the gas-phase reaction [GaCl2(OtBu)]2 → 2 GaCl2(OtBu) was studied in ωB97M-V//PBE0-D3(BJ) (remark: not checked against measurements), where its ΔH<sub>diss</sub>(298 K) equals 249.9 kJ/mol, its reaction Gibbs free energy at 298 K and 1 bar equals 184 kJ/mol, its reaction Gibbs free energy at 500 K and 1 bar equals 138 kJ/mol and its reaction Gibbs free energy at 700 K and 1 bar equals 92 kJ/mol. Within r2SCAN+rVV10//rev-vdW-DF2, the elementary step B2* → 2 B* on CoAl(110) with mixed Al/Co termination (remark: the same calculation in rev-vdW-DF2 missed its lab check; the surface itself rearranges; the saddle has no imaginary mode on a rigid slab; the energy of spin polarization is rev-vdW-DF2's; the slab's lower magnetic state isn't used) is found to have an energy barrier for the surface reaction from the adsorbed initial state of 0.09 eV. Within r²SCAN, a Ga atom (bonded to 4 O; 3.20 Å from the defect) at interstitial H (charge +1; as a hydroxyl; nearest metals In at 2.7 Å, Ga at 2.9 Å, In at 2.9 Å, Ga at 3.2 Å and Ga at 3.3 Å) in amorphous In-Ga-Zn-O (In:Ga:Zn = 1:2:1) (remark: such values missed their lab check; a learned potential made the glass; includes a lasting rearrangement of the glass) is found to have a ⁷¹Ga quadrupolar coupling constant C_Q of 15.1 MHz and an electric field gradient asymmetry parameter of 0.44. Within r2SCAN on r2SCAN+rVV10 geometries, one CO molecule in amorphous SiO2 with one OH group to six Si (modelled as Si36O75H6) (at one cell's lowest site, centred 3.17 Å from the nearest atom of the undisturbed glass, closest contact C to O 3.15 Å) (remark: not checked against measurements; the glass is a bond-switching model) is found to have a solution energy (relative to the free gas, negative if bound) of -0.11 eV. wurtzite AlN with Zr on 6.25% of the cation sites and compensating vacancies on 2.08% of the cation sites ((0001) film at +2% biaxial strain, one quasi-random Al44Zr3N48 cell, single domain) was studied in r²SCAN (remark: the same calculation in r2SCAN+rVV10 missed its lab check), where its effective piezoelectric coefficient d<sub>33</sub>,f of a clamped film along the film normal equals 9.05 pm/V. Within transition-state theory on rev-vdW-DF2//r2SCAN+rVV10, the reaction Hf(NEtMe)4 → C12H31HfN4* + H* (by C-H scission; Hf(NEtMe)4 = tetrakis(ethylmethylamido)hafnium) at a full inhibitor layer of butanal (bound by butanal → C4H7O* + ½ H2; 3.8 per nm²) on clean Ru(0001) (1.57 nm² supercell, gas pressure 10 Pa) (remark: not checked against measurements; an unconfirmed saddle; assumes that the H is carried off; the inhibitors move aside, over an unknown barrier; with estimated vibrations) is found to have a log10 of the site-normalised net rate (s⁻¹) at 150 °C, parallel reactions not considered of -13.4, a log10 of the site-normalised net rate (s⁻¹) at 250 °C, parallel reactions not considered of -12.1 and a log10 of the site-normalised net rate (s⁻¹) at 350 °C, parallel reactions not considered of -11.3. Within r²SCAN, substitutional lanthanum on the zirconium site in ordered Hf<sub>0.5</sub>Zr<sub>0.5</sub>O<sub>2</sub> in Pc (alloy with ordered site occupancies, energetically preferred defect structure taken separately for each charge) (remark: not checked against measurements) is found to have an Ω<sub>rel</sub> for q = -1 with E<sub>F</sub> at the valence-band maximum of 13.8 Å^3, a defect relaxation volume in charge state -1 at E<sub>F</sub> = E<sub>CBM</sub> of 11.7 Å^3, a strain derivative of the defect formation energy, dE_f/dε, for biaxial tension in the (001) plane, q = -1, E<sub>F</sub> at the VBM of -246 meV/% and a strain derivative of the defect formation energy under uniaxial tension along [100], charge state -1, Fermi level at the VBM of -45 meV/%. Within harmonic transition-state theory on optB88-vdW//rev-vdW-DF2, the elementary step CH<sub>3</sub>OH* → CH<sub>3</sub>* + OH* on TiN(100) with mixed N/Ti termination (remark: the same calculation in rev-vdW-DF2 missed its lab check on barriers) is found to have a log10 of the forward rate constant in s⁻¹ at 200 °C of 2.8, a log10 of the forward rate constant in s⁻¹ at 300 °C of 4.8, a log10 of the forward rate constant in s⁻¹ at 400 °C of 6.2, a log10 k<sub>b</sub> (s⁻¹ per site, unit coverages) at 300 °C of -5.2 and a log10 of the probability of reaction per surface impingement from the gas at 300 °C of -5.0. the gas-phase abstraction Ru(PhEt)(chd) + H → Ru(cyclo[C(CHCH3)CHCHCHCHCH])(chd) + H2 (PhEt: ethylbenzene, chd: 1,3-cyclohexadiene) was studied in ωB97X-D3(BJ), where its molar activation entropy from infinitely separated reactants along the doublet reaction path at 1 bar and 298 K equals -100.8 J/(mol K) and its zero-point energy of the doublet transition state relative to the separated reactants equals -6.5 kJ/mol. Interstitial Ag in monoclinic HfO2 in P21/c (net spin 1 μB at charge 0 and 0 μB at charge -1) was studied in DD-r2SCAN (remark: one charge is never the lowest (negative U); such values missed their lab check), where its photon energy of vertical emission on electron capture at charge 0, if radiative equals 0.35 eV and its vertical electron photoionization energy of the defect in charge state -1 equals 2.94 eV. the elementary step CH<sub>3</sub>C(CH<sub>2</sub>)CH<sub>2</sub>* → CH<sub>3</sub>C(CH)CH<sub>2</sub>* + H* on the N-terminated (10-11) surface of ε-phase TaN was studied in harmonic transition-state theory on RPBE//rev-vdW-DF2, where its log10 of the forward rate constant in s⁻¹ at 200 °C equals 7.4, its log10 of the forward rate constant in s⁻¹ at 300 °C equals 8.6, its log10 of the forward rate constant in s⁻¹ at 400 °C equals 9.5 and its log10 k<sub>b</sub> (s⁻¹ per site, unit coverages) at 300 °C equals 2.2. The reaction Zn* + 2 F* + Ga(NMe2)3(g) → Zn vacancy + ZnF(NMe2)(g) + GaF(NMe2)2(g) at a top Zn atom (originally bonded to 4 F and 1 O) on surface-fluorinated wurtzite ZnO(10-10), θ(F) = 11.9 nm⁻² (surface unit cell of 1.34 nm²) was studied in r2SCAN+rVV10 (remark: this method missed its lab check on which materials etch; the surface is metastable, as it has a lower form), where its overall ΔE per removed atom equals 2.59 eV. Within r²SCAN, the 96 O atoms in amorphous In-Ga-Zn-O (In:Ga:Zn = 1:3:2) (non-defective cell, melt-quench realization 5) (remark: not checked against measurements; a learned potential made the glass) is found to have an O 1s XPS binding energy shift from the all-O average (initial-state approximation, mean of the 24 sites bonded to 2 Ga and 1 Zn) of 0.02 eV, an O 1s XPS binding energy shift from the all-O average (initial-state approximation, mean of the 4 sites bonded to 2 Ga and 2 Zn) of 0.48 eV, a mean initial-state O 1s BE shift of the 6 atoms with 3 Ga nearest neighbors (vs. the overall O mean) of 0.39 eV, an O 1s XPS binding energy shift from the all-O average (initial-state approximation, mean of the 4 sites bonded to 1 Ga and 2 Zn) of -0.50 eV, an O 1s XPS binding energy shift from the all-O average (initial-state approximation, mean of the 3 sites bonded to 1 Ga and 3 Zn) of 0.13 eV and an O 1s XPS binding energy shift from the all-O average (initial-state approximation, mean of the 5 sites bonded to 2 In and 1 Ga) of -0.38 eV. An In atom (bonded to 6 O; 2.52 Å from the defect) at interstitial H (charge +1; as a hydroxyl; nearest metals Ga at 2.4 Å, In at 2.5 Å, Ga at 2.5 Å, In at 2.5 Å and In at 2.6 Å) in amorphous oxide of In and Ga in the atomic ratio 3:1 was studied in r²SCAN (remark: not checked against measurements; a learned potential made the glass; the structure isn't a minimum in HSE06; without the cell's charged background, about 0.2 eV higher per unit of positive charge; with the core hole its sign may differ), where its initial-state In 1s core-level shift (CLS) from the mean In binding energy in the defect-free film equals 0.25 eV and its change in the atom's initial-state In 1s binding energy on introducing the defect equals 0.06 eV. Within LC-ωPBE-D3(BJ)/SMD//B3LYP-D4, HO<sub>2</sub>⁻-mediated Ge–H bond oxidation of the SiGe model cluster Ge(GeH<sub>3</sub>)<sub>2</sub>(SiH<sub>3</sub>)–H in aqueous solution (+3 explicit H2O, 1 M etchant, 1-step oxidation) (remark: this method missed its lab check; B3LYP-D4 and ωB97M-V disagree, so the saddle may be misplaced; ωB97M-V's barriers for Ge and SiGe are far above those from measured etch rates) is found to have a maximum Gibbs energy rise from the reactants or any minimum to a later transition state at 25 °C of 149.9 kJ/mol and a log10 of the pseudo-first-order Eyring rate constant per bond in s⁻¹ at 25 °C and 1 mol/L etchant of -13.5. Within CCSD(T)//ωB97X-D3(BJ), the reaction NbF<sub>5</sub>(g) + SiH<sub>4</sub>(g) → Nb(SiH<sub>3</sub>)F<sub>4</sub>(g) + HF(g) (remark: not checked against measurements) is found to have an enthalpy change of the reaction at 298 K of 154.2 kJ/mol.